DFT results

compound & system & theory & remark & C_Q(¹⁷O) [MHz] \\
\hline
non-crystalline InGaZnO₄ & O atom (bonded to 1 In, 2 Ga and 1 Zn; to 1 In, 1 Ga and 1 Zn without the defect; 3.83 Å from the defect) at interstitial H (charge -1; as a hydroxyl; nearest metals Ga at 2.4 Å, Zn at 2.7 Å, In at 2.7 Å, Ga at 2.9 Å and Ga at 3.0 Å) & LAK on r2SCAN geometries & such values missed their lab check; a learned potential made the glass; metals trap two of the electrons, and in HSE06 such forms are almost never as stable as charge +1; includes a lasting rearrangement of the glass; the sign means little, as η is near 1 & -1.59 \\